Simulation summary

1. CHCHCCHO adsorbed on Cu(111): rev-vdW-DF2 (remark: this method missed its lab check) formation energy referenced to gas-phase CH4, H2O and H2 6.02 eV
2. a-InGaZnO4:O_i, at a site where it rests at charge 0 as a peroxide ion, with O bonded to Ga at 1.94 Å, In at 2.21 Å, and O bonded to In at 2.10 Å, Zn at 2.17 Å, Fermi level at the conduction band minimum, against ½O2: HSE06 (remark: a learned potential made the glass; not checked against measurements, and a related check on crystals missed; one site in one model) defect formation energy, q = 0 0.98 eV, defect formation energy, q = -2 -1.51 eV